DFT results

When the band of the Si-O stretch of O bonded to Ru and Si (the higher in wavenumber of 2 such; one mode per cell) at the reacting site after the step O-H* + O-Ru(EtCp)* → (O)2Ru* + EtCpH (earlier: Ru(EtCp)(dmpd) binds at O-H and loses dmpd as Hdmpd; dmpd = 2,4-dimethylpentadienyl) on a-SiO2 surface at a coverage of 4.1 OH/nm² (1.5 nm² cell) is calculated with r2SCAN+rVV10 (remark: such values missed their lab check in r2SCAN+rVV10; one small patch, and a learned potential made the glass; the product may have lower forms), the harmonic wavenumber is 1016 cm-1 and the harmonic wavenumber with D in place of H is 1015 cm-1.
We ran DFT (r2SCAN) on a nearest-neighbor V_O–C_O pair in ferroelectric orthorhombic HfO2 (charge +3, at a 3-fold site of O and a 4-fold site of O, C1 symmetry, local vibrational mode: the only one, mainly a stretch of O-C) (remark: its lab check passed, but had no case like this) and found that its harmonic wavenumber is 1031 cm-1, its harmonic wavenumber (¹³C in place of ¹²C at the defect's C) is 1004 cm-1 and its harmonic wavenumber (¹⁸O in place of ¹⁶O at an O 1.41 Å from the defect's C) is 1014 cm-1.
We ran DFT (PBEsol) on the band of the C-C stretch of CH bonded to two C (mixed with the bend of CH bonded to two C; the 2nd highest in wavenumber of 4 such; one mode per cell) at the reacting site after the step Si-H* + SiPh(OMe)3 → Si-SiPh(OMe)2* + MeOH on H-terminated Si(100)-(2×1) (one H per dimer atom) (1.2 nm² cell) (remark: the product may have lower forms) and found that its harmonic wavenumber is 1353 cm-1.